DFT-r2SCAN predicts that Cd2PbK2Te4 (C2/m) has a mean electron effective mass of 0.30 electron masses.
DFT-r2SCAN gives TaMnPd6 (P4/mmm) (at 10 GPa) a volume of 14.4 Å³ per atom.
DFT (LDA) gives TiCaN2 (I41/amd) (remark: doubtful: it includes the strain energy of another functional's geometry) a formation energy of -1.86 eV per atom.
SevenNet-0 (machine-learned potential) predicts that Ti3Pt3GeSi2 (Imm2) has a shear modulus (Hill average) of 21.12 GPa, a Young's modulus (Hill average) of 60.57 GPa, a Poisson's ratio (Hill average) of 0.434, a longitudinal speed of sound in a polycrystal of 4.461 km/s, a transverse speed of sound in a polycrystal of 1.523 km/s and an elastic Debye temperature of 199.1 K.
PBEsol+D3(BJ) predicts that C50H56F4N4O2 (P-1) has a hole mass (harmonic mean over directions) of 2.581 m_e.
DFT-HSE06 predicts that MgNa2Br2Cl2 (I4/mmm) has a volume of 26.4 Å³ per atom.
DFT-PBEsol gives PbGe14Si (P3m1) (under 1 GPa) a density of states within about 0.4 eV of the Fermi level of 0.121 states/eV per atom.
DFT-r2SCAN gives W5MoSrS8 (P1) a volume of 19.4 Å³ per atom.
DFT-HSE06 predicts that LuZnPO (R-3m) (+1.2% uniaxial strain along [0001]) has a calculated smallest direct gap of 1.755 eV, an energy relative to the unstrained cell of 1.350 meV/atom and a uniaxial stress, positive in tension of 2.100 GPa.
DFT-HSE06 predicts that GaLuO3 (Imma) has a volume of 10.9 Å³ per atom.
PET-OMat-S (machine-learned potential) predicts that Ca2AsH (P4/nmm) has a volume of 20.2 Å³ per atom.
DFT-PBEsol predicts that Hg2ZnO3 (Cmc21) has a shear modulus (Hill average) of 11.59 GPa, a Young's modulus (Hill average) of 33.55 GPa, a Poisson's ratio (Hill average) of 0.448 and a longitudinal speed of sound in a polycrystal of 3.631 km/s.
MS-PBEl predicts that V2CoS6 (C2/m) has a density of states within about 0.2 eV of the Fermi level of 0.601 states/eV per atom.
DFT-PBEsol gives SrGeF6 (R-3) a mean electron effective mass of 0.68 electron masses.
DFT-r2SCAN gives AlCdZnRh4Ti (P4mm) (uniaxial [001] strain of +2%) a density of states within about 0.4 eV of the Fermi level of 0.279 states/eV per atom, an energy relative to the unstrained cell of 2.768 meV/atom and a uniaxial stress, positive in tension of 3.208 GPa.
DFT-PBEsol predicts that Zn2Si2PSb2As (P1) (P1 order with 67% unlike pairs) has a volume of 23.3 Å³ per atom.